Calculated properties

We ran ωB97X-D3(BJ) on gaseous [(AlI3)2]⁺ (doublet, rearranged, cation of: aluminium triiodide dimer) and found that its Hirshfeld charge q(Al) per atom is 0.26 e, its least positive Hirshfeld partial charge among the iodine atoms is -0.04 e, its maximum I partial atomic charge (Hirshfeld) is 0.14 e, its Hirshfeld spin population on each Al atom is 0.01, its minimum Hirshfeld spin population on any I atom is 0.00 and its maximum Hirshfeld N$_α$ − N$_β$ on one I atom is 0.47.